Calculated properties

At the DFT (r2SCAN) level, LaNb2C3 [Immm, orthorhombic] shows a heat of formation of -0.5 eV per atom.
At the r²SCAN+rVV10 level, Cs2AgVTe4 [Fddd, orthorhombic] shows a mean atomic volume of 39 A^3/atom.
According to DFT (r2SCAN), Ta4CN3 [P6_3/mmc, hexagonal] has a bulk modulus K of 349 GPa.
According to r²SCAN+rVV10, LiMgCdAlS4 [Pc, monoclinic] has a modulus of rigidity of 21 GPa and a Young's modulus (Y) of 55 GPa.
At the DFT (r2SCAN) level, Y2NiZn [Amm2, orthorhombic] shows a total magnetic moment per atom of 0.0 Bohr magnetons per atom.
According to DFT (r2SCAN), the YZn2 (10-12) surface [P6/mmm, hexagonal] has a surface energy of 1.3 J/m^2.
At the r²SCAN+rVV10 level, Sr2Mg2CuAs3 [P6_3/mmc, hexagonal] shows a total magnetic moment per atom of 0.0 Bohr magnetons per atom.
At the DFT (r2SCAN) level, VRu3Ir2 [Cmcm] shows a mean atomic volume of 14 A^3/atom.